Calculated properties

At the HISS level, a (001) thin film of PtIr (approximately 8 Å thick) shows a workfunction of 5.85 eV.
At the SCAN+rVV10 level, the (110) surface of VMoFe2 (P4/mmm) (3.9 Å film) (remark: doubtful) shows a magnetic moment per atom of 0.53 μ_B/atom.
At the vdW-DF-cx level, the (11-20) facet of Sn6Cu5Au (R-3, rhombohedral) (film 3.6 angstroms in thickness) shows a mean density of states in a window of roughly ±0.2 eV centred on EF of 0.563 states/eV per atom.
At the WC level, the (100) facet of AlGaPt2Sr (I-4m2, tetragonal) (film 6.3 angstroms in thickness) shows a mean density of states in a window of roughly ±0.2 eV centred on EF of 0.433 states/eV per atom.
According to r2SCAN, neutral antisite Al on the P sublattice (next to 4 Ga) in AlGa3P3Sb (Amm2, orthorhombic) (32-site supercell, all Δμ = 0 relative to the elemental phases) has a formation energy E_f of 2.44 eV.
At the PBEsol+D3(BJ) level, BiSr2KO5 (Immm, orthorhombic) (remark: doubtful: it includes the strain energy of another functional's geometry) shows a formation energy per atom of -2.10 eV per atom.
At the optB86b-vdW level, the (100) surface of Sr4PbS5 (I4/mmm) (8.4 Å film) shows a conduction band minimum below the vacuum level of 2.77 eV.
At the LDA level, AlCuNi2 (R-3m, rhombohedral) shows a mean density of states in a window of roughly ±0.4 eV centred on EF of 1.073 states/eV per atom and a max. atomic spin moment ms of 0.015 μB.
According to LDA, a (10-10) thin film of CuTi6Te2 (~12 Å thick, indexed on the ordered crystal's axes, outermost Ti replaced by Hf) has a magnetic moment per atom of 0.00 μ_B/atom.
According to PBEsol, a neutral H interstitial in TiCo2Pt (P42/mmc) (32-atom cell) has a mean density of states in a window of roughly ±0.4 eV centred on EF of 0.949 states/eV per atom.
According to r2SCAN, the (110) facet of Pd2B (Pnnm, orthorhombic) (film 10.4 angstroms in thickness) has an average nearest-neighbor distance of 2.088 Å, a separation of the film's two opposite outermost atomic planes of 9.484 Å and a minimum atomic pair distance r_min of 2.044 Å.
According to optB88-vdW, a (100) film of HfPt2Cu (about 8 Å thick ({110} on the underlying tetragonal axes), with Zn for the outermost Cu) has a calculated bandgap of 0.00 eV.
At the PBEsol level, Bi substituting for Te in SbGaS2Te (Cc) (1 in 6) shows a cell length a of 10.61 Å, a b-axis length of 8.906 Å, a cell length c of 7.117 Å, an average distance from the dopant atom to the nearest neighboring atom of 2.750 Å and a change in cell volume per atom of 2.382 %.
At the revTPSS level, Mg2Mo3O8 (P63mc) (remark: doubtful: it includes the strain energy of another functional's geometry) shows a formation energy per atom of -2.16 eV per atom.
At the r2SCAN level, neutral antisite Mg on the Zn sublattice (site 5 of 6) in Zn6MgO7 (R3m, rhombohedral) (42-site supercell, all Δμ = 0 relative to the elemental phases) shows a formation energy E_f of -2.46 eV.
At the PBEsol level, Mn2SrF6 (C2/m, monoclinic) (remark: not the ground state) shows a magnetic moment per atom of 1.11 μ_B/atom.
According to HSE06, the (010) facet of Cu2BaSb2Se6 (P-1, triclinic) (film 6.8 angstroms in thickness) has an ionization energy of 5.74 eV.
According to PBEsol, Ge substituting for Ga in Sc4Pd2CuGa (R-3m) (1 in 4) has a mean density of states in a window of roughly ±0.4 eV centred on EF of 0.727 states/eV per atom.
At the PBEsol level, a neutral vacant Sr site in Pb3SrTe4 (Cmmm, orthorhombic) (supercell size: 32 atoms) (remark: doubtful) shows a net spin magnetization integrated over the cell of 0.196 μB and a max. atomic spin moment ms of 0.029 μB.
At the optB88-vdW level, CuPd2Ta (I4/mmm, tetragonal) shows a mean density of states in a window of roughly ±0.4 eV centred on EF of 0.545 states/eV per atom.
At the optB88-vdW level, the (010) surface of MgAgInSe3 (Cm) (8.5 Å film) shows a conduction band minimum below the vacuum level of 4.35 eV.
According to MVS, BiYBa (I4/mmm, tetragonal) has a mean density of states in a window of roughly ±0.2 eV centred on EF of 1.315 states/eV per atom.
At the r2SCAN level, Al2CuRh3 (P4/mmm, tetragonal) shows a mean density of states in a window of roughly ±0.4 eV centred on EF of 0.541 states/eV per atom.
At the r2SCAN level, ZnLiNaTe2 (P3m1, trigonal) shows a volume per atom of 26.2 A^3/atom.